Calculated properties

1. 8-formula-unit anatase TiO2 cell containing 2 Nd_Ti and 1 oxygen vacancy (V_O), most stable arrangement identified, P1 cell fully relaxed at 0 GPa, ideal anatase axis convention with a ≤ b: LDA (remark: the same calculation in r2SCAN+rVV10 missed its lab check; the anatase cell is probably only metastable; the anatase cell is partly reconstructed) soft-mode frequency along the a axis 223 cm⁻¹, Δε_soft/ε_ion along a 0.11